Crystal & System & Method & Remark & Result \\
\hline
amorphous In-Ga-Zn oxide (In:Ga:Zn = 3:1:2) & O atom (bonded to 2 In, 1 Ga and 1 Zn; 3.43 Å from the defect) at an O vacancy holding two H (charge +2; as one H on metal and a hydroxyl; the missing O was bonded to 4 In; nearest metals In at 2.1 Å, In at 2.3 Å, In at 2.3 Å, In at 2.6 Å and Ga at 3.5 Å) & LAK on r2SCAN geometries & such values missed their lab check; a learned potential made the glass & electric quadrupole coupling constant C_Q of the O-17 nucleus 2.20 MHz \\
non-crystalline In–Ga–Zn oxide with [In]:[Ga]:[Zn] = 4:1:1 & O atom (bonded to 3 In; 3.11 Å from the defect) at an O vacancy holding one H (charge +1; as H on metal; the missing O was bonded to 4 In; nearest metals In at 2.1 Å, In at 2.2 Å, In at 2.3 Å, In at 2.8 Å and In at 3.8 Å) & r²SCAN & such values missed their lab check; a learned potential made the glass & electric quadrupole coupling constant C_Q of the O-17 nucleus 4.49 MHz; electric field gradient asymmetry parameter 0.73 \\
a-InGaZnO$_{4}$ model prepared by cooling at 270 K/ps & O atom (bonded to 2 In, 1 Ga and 1 Zn; 3.98 Å from the defect) at interstitial H (charge +1; as a hydroxyl; nearest metals Zn at 2.3 Å, Zn at 2.6 Å, In at 2.7 Å, Ga at 2.7 Å and Zn at 2.7 Å) & LAK on r2SCAN geometries & such values missed their lab check; a learned potential made the glass & electric quadrupole coupling constant C_Q of the O-17 nucleus -1.93 MHz \\
non-crystalline Ga$_{2}$O$_{3}$ & O atom (bonded to 3 Ga; 1.97 Å from the defect) at an O vacancy (charge +2; the missing O was bonded to 4 Ga; nearest metals Ga at 2.1 Å, Ga at 2.1 Å, Ga at 2.3 Å, Ga at 2.4 Å and Ga at 3.1 Å) & r²SCAN & such values missed their lab check; a learned potential made the glass & electric quadrupole coupling constant C_Q of the O-17 nucleus 5.48 MHz; electric field gradient asymmetry parameter 0.67 \\
amorphous indium-zinc oxide (5:1 In:Zn) & O atom (bonded to 4 In at 2.19 to 2.25 Å), quenched structure 7, no defects & HSE06 on r2SCAN geometries & such values missed their lab check; a learned potential made the glass & electric quadrupole coupling constant C_Q of the O-17 nucleus 1.82 MHz \\
amorphous indium-zinc oxide (1:2 In:Zn) & O atom (bonded to 1 In and 3 Zn; 3.14 Å from the defect) at an O vacancy holding one H (charge -1; as H on metal; the missing O was bonded to 3 Zn; nearest metals Zn at 1.7 Å, Zn at 1.7 Å, Zn at 2.8 Å, Zn at 3.1 Å and In at 3.1 Å) & r²SCAN & such values missed their lab check; a learned potential made the glass; it may ionize in a larger cell; metals trap two of the electrons, and in HSE06 such forms are almost never as stable as charge +1; includes a lasting rearrangement of the glass & electric quadrupole coupling constant C_Q of the O-17 nucleus 1.78 MHz; electric field gradient asymmetry parameter 0.15 \\
amorphous In-Ga-Zn oxide (In:Ga:Zn = 1:3:6) & O atom (neighbours Ga at 1.96 Å (which has 4 O), Ga at 1.98 Å (4 O), Zn at 1.98 Å (4 O), Zn at 2.24 Å (4 O); 2.81 Å from the defect) at an O vacancy (charge +2; the missing O was bonded to 2 Ga and 2 Zn; nearest metals Zn at 2.1 Å, Ga at 2.5 Å, Zn at 2.5 Å, Ga at 3.3 Å and Ga at 3.3 Å) & LAK on r2SCAN geometries & such values missed their lab check; a learned potential made the glass; includes a lasting rearrangement of the glass & electric quadrupole coupling constant C_Q of the O-17 nucleus 3.23 MHz; electric field gradient asymmetry parameter 0.68 \\
amorphous gallium-zinc oxide (2:1 Ga:Zn) & O atom (bonded to 2 Ga and 1 Zn; 2.98 Å from the defect) at an O vacancy (charge +2; the missing O was bonded to 2 Ga and 1 Zn; nearest metals Zn at 2.4 Å, Ga at 2.5 Å, Ga at 2.8 Å, Ga at 2.9 Å and Zn at 3.3 Å) & LAK on r2SCAN geometries & such values missed their lab check; a learned potential made the glass & electric quadrupole coupling constant C_Q of the O-17 nucleus 4.06 MHz \\
amorphous In-Ga-Zn oxide (In:Ga:Zn = 1:1:2) & O atom (bonded to 1 In and 3 Zn; 3.35 Å from the defect) at an O vacancy with one H 2.4 Å away (charge -1; as H on metal; the missing O was bonded to 1 In, 1 Ga and 2 Zn; the metals nearest to the vacant site are Zn at 1.5 Å, Zn at 1.6 Å, In at 2.0 Å, Ga at 3.0 Å and Ga at 3.6 Å) & HSE06 on r2SCAN geometries & such values missed their lab check; a learned potential made the glass; it may ionize in a larger cell; metals trap two of the electrons, and in HSE06 such forms are almost never as stable as charge +1; includes a lasting rearrangement of the glass & electric quadrupole coupling constant C_Q of the O-17 nucleus 1.85 MHz \\
amorphous In-Ga-Zn oxide (In:Ga:Zn = 1:4:1) & O atom (bonded to 3 Ga; 2.77 Å from the defect) at an O vacancy holding one H (charge -1; as H on metal; the missing O was bonded to 3 Ga; nearest metals Ga at 1.6 Å, Ga at 1.7 Å, Ga at 2.1 Å, Ga at 3.4 Å and Ga at 3.5 Å) & LAK on r2SCAN geometries & such values missed their lab check; a learned potential made the glass; metals trap two of the electrons, and in HSE06 such forms are almost never as stable as charge +1 & electric quadrupole coupling constant C_Q of the O-17 nucleus 4.79 MHz \\
amorphous indium-zinc oxide (1:1 In:Zn) & O atom (bonded to 3 In and 1 Zn; 2.89 Å from the defect) at an O vacancy holding two H (charge 0; as two H on metals; the missing O was bonded to 2 In and 2 Zn; nearest metals Zn at 2.0 Å, In at 2.1 Å, Zn at 2.5 Å, In at 2.7 Å and In at 3.4 Å) & HSE06 on r2SCAN geometries & such values missed their lab check; a learned potential made the glass; the structure isn't a minimum in HSE06; the sign means little, as η is near 1 & electric quadrupole coupling constant C_Q of the O-17 nucleus -2.14 MHz \\
amorphous indium-gallium oxide (1:5 In:Ga) & O atom (bonded to 3 Ga; 2.79 Å from the defect) at an O vacancy holding one H (charge +1; as H on metal; the missing O was bonded to 3 Ga; nearest metals Ga at 1.9 Å, Ga at 2.1 Å, Ga at 2.4 Å, Ga at 3.4 Å and Ga at 3.6 Å) & LAK on r2SCAN geometries & such values missed their lab check; a learned potential made the glass; includes a lasting rearrangement of the glass & electric quadrupole coupling constant C_Q of the O-17 nucleus 5.11 MHz \\
non-crystalline In–Ga–Zn oxide with [In]:[Ga]:[Zn] = 3:2:1 & O atom (bonded to 4 In at 2.07 to 2.32 Å), quenched structure 3, no defects & r²SCAN & such values missed their lab check; a learned potential made the glass & electric quadrupole coupling constant C_Q of the O-17 nucleus 2.66 MHz; electric field gradient asymmetry parameter 0.55 \\
non-crystalline In–Ga–Zn oxide with [In]:[Ga]:[Zn] = 3:1:1 & O atom (bonded to 1 In, 1 Ga and 1 Zn at 1.82 to 2.21 Å), quenched structure 7, no defects & r²SCAN & such values missed their lab check; a learned potential made the glass & electric quadrupole coupling constant C_Q of the O-17 nucleus -4.54 MHz; electric field gradient asymmetry parameter 0.45 \\
amorphous In-Ga-Zn oxide (In:Ga:Zn = 10:1:1) & O atom (bonded to 3 In; 3.97 Å from the defect) at interstitial H (charge -1; as a hydroxyl; nearest metals In at 2.6 Å, In at 2.6 Å, In at 2.7 Å, In at 2.8 Å and In at 3.1 Å) & HSE06 on r2SCAN geometries & such values missed their lab check; a learned potential made the glass; it may ionize in a larger cell; metals trap two of the electrons, and in HSE06 such forms are almost never as stable as charge +1 & electric quadrupole coupling constant C_Q of the O-17 nucleus 5.57 MHz \\
non-crystalline In–Ga–Zn oxide with [In]:[Ga]:[Zn] = 5:1:6 & O atom (bonded to 2 In, 1 Ga and 1 Zn; to 1 In, 1 Ga and 1 Zn without the defect; 3.62 Å from the defect) at interstitial H (charge -1; as a hydroxyl; nearest metals In at 2.6 Å, In at 2.6 Å, In at 2.6 Å, Ga at 2.7 Å and Zn at 2.9 Å) & r²SCAN & such values missed their lab check; a learned potential made the glass; it may ionize in a larger cell; metals trap two of the electrons, and in HSE06 such forms are almost never as stable as charge +1; includes a lasting rearrangement of the glass & electric quadrupole coupling constant C_Q of the O-17 nucleus 1.42 MHz; electric field gradient asymmetry parameter 0.56 \\